At the PBE+D3(BJ) level, W2PtS6 [P3m1] shows a calculated electronic band gap of 0.0 eV. At the B3LYP level, c-Si shows a calculated electronic band gap of 1.9 eV. In the lab, Si (Fd-3m) shows a band gap of 1.12 eV (298 K, undoped). According to WC, tetragonal CoAg [P4/mmm, #123] has a calculated electronic band gap of 0.0 eV. At the DFT-PBE level, tetragonal CoAgAl2 [P4/mmm, #123] (under biaxial strain of -3% in the (001) plane, other dimensions fixed) shows a calculated electronic band gap of 0.0 eV. According to DFT (LDA), Ga2Al2PSb3 [Pm] (+2.25% biaxial strain in the (001) plane, other dimensions held) has a calculated electronic band gap of 0.0 eV. At the DFT-PBE level, B3 MgS shows a calculated electronic band gap of 3.4 eV. At the DFT-r2SCAN level, pre-perovskite PbTiO3 shows a calculated electronic band gap of 2.6 eV. According to DFT (LDA), monoclinic RuCo2Cu [Cm, #8] (-3% biaxial strain parallel to (100)) has a calculated electronic band gap of 0.0 eV. At the DFT-r2SCAN level, vacancy-ordered double perovskite Rb2TiCl6 (keeping the K2TiCl6 lattice) shows a calculated electronic band gap of 2.4 eV. At the HSEsol level, trigonal GeSi2 [P3m1, #156] shows a calculated electronic band gap of 1.1 eV. At the GW (G0W0@PBE) level, trigonal ordered In0.5Al0.5N [P3m1, #156] shows a calculated electronic band gap of 1.8 eV. Measurements on In0.5Al0.5N (alloy, wurtzite, P63mc) find an optical gap of 2.56 eV (film, sputtered on sapphire, degenerate n-type 10^20-10^21 cm-3, Burstein-Moss shifted). According to HSE06@PBE, orthorhombic AlB7N8 [Amm2, #38] has a calculated electronic band gap of 4.6 eV.